Simulation summary

At the r2SCAN meta-GGA level, the Na 1s core level of NaBeSb (P63/mmc) (reference: sodium, in space group 229) shows a VBM-referenced binding energy (BE) of 1072.13 eV, a core-level shift (CLS) of 0.33 eV, a core-level shift excluding final-state screening of -0.95 eV and a screening contribution to the core-level shift of 1.28 eV. According to r2SCAN+rVV10, BaInP (Pnma) has an rms vibrational amplitude of P in the a direction at 298 K of 0.094 Å, a b-axis RMS displacement of P at 298 K of 0.119 Å and a P c-axis RMS displacement at 298 K of 0.096 Å. According to r2SCAN meta-GGA, Ga5MgO8 (F-43m) has an E_form of -2.08 eV/atom. At the r2SCAN meta-GGA level, Ti7ZrBa8O24 (I4mm) shows a Kurtz–Perry effective second-harmonic generation coefficient d_KP of 10.3 pm/V, a maximum second-order NLO coefficient d for co-polarized fundamental and SH waves of 12.3 pm/V and a Miller's rule coefficient Δ of 0.124 pm/V. At the r2SCAN meta-GGA level, Fe7Co (P4/mmm) shows a one-dimensional rms displacement of Fe atoms at 298 K of 0.065 Å and a one-dimensional rms displacement of Co atoms at 298 K of 0.063 Å. According to r2SCAN meta-GGA, Ba2YBiO6 (C2/m) has an ε_s of 22.9. According to r2SCAN meta-GGA, Bi6Ca4O13 (Amm2) (remark: without LO-TO splitting) has a top zone-centre optical mode of 669 1/cm. According to r2SCAN meta-GGA, CsCl-type LaIn (Pm-3m) has an ω_p of 3.2 eV, an rms Fermi velocity of 0.54 ×10⁶ m/s, a total density of states at E_F (spin up + spin down) of 0.42 per eV per atom, an Eliashberg coupling constant λ of 0.25, a transport EPC parameter of 0.40 and a phonon energy at which the cumulative transport electron-phonon coupling reaches half its total of 4.2 meV. According to r2SCAN meta-GGA, CaSrN2 (C2/m) has a mean phonon frequency ⟨ω⟩ for Sr atoms of 131 1/cm, a mean phonon frequency ⟨ω⟩ for Ca atoms of 218 1/cm and a mean phonon frequency ⟨ω⟩ for N atoms of 404 1/cm. According to r2SCAN+SOC, holes in Pb2SiO4 (P-1) has a thermoelectric power (TEP) at 300 K with doping of 1e+18 per cubic centimetre of 583 μV/K, a thermoelectric power (TEP) at 300 K with doping of 1e+19 per cubic centimetre of 386 μV/K, a thermoelectric power (TEP) at 300 K with doping of 1e+20 per cubic centimetre of 196 μV/K and a thermoelectric power (TEP) at 300 K with doping of 1e+21 per cubic centimetre of 60 μV/K. According to r2SCAN+rVV10, ScSbS3 (P21/m) (evaluated at temperature T = 600 K) has a median group velocity v_g of the heat carriers in the most thermally resistive direction of 1.4 km s⁻¹ and a median relaxation time τ of the heat carriers in the most thermally resistive direction of 42 ps. According to r2SCAN meta-GGA, InPd2Y2 (P4/mbm) has a SC transition temperature (mu star = 0.10) of 0.40 K and a SC transition temperature (mu star = 0.16) of 0.00 K. At the r2SCAN meta-GGA level, ZrNiAl-type SnPdLa shows a ħω_p,a of 1.7 eV and a plasma energy along the c axis of 2.8 eV. At the HSE06 hybrid DFT level, hexagonal perovskite Ta4Ba5O15 shows an electronic part of the relative permittivity (ε_el) of 4.17, an index of refraction (n) of 2.04, a birefringence Δn of 0.101, an electronic zero-frequency reflectivity R(0) of 0.117 and an electronic polarizability α_e of 42.3 Å³ per formula unit. At the HSE06 hybrid DFT level, PdBaF6 (R-3) shows an electronic part of the relative permittivity (ε_el) of 2.53, an index of refraction (n) of 1.59, a birefringence Δn of 0.018, an electronic zero-frequency reflectivity R(0) of 0.052 and an electronic polarizability α_e of 10.1 Å³ per formula unit. According to r2SCAN meta-GGA, Bi12SiO20 (I23) has a constant-volume specific heat (Cv, 298 K) of 0.237 J/g·K.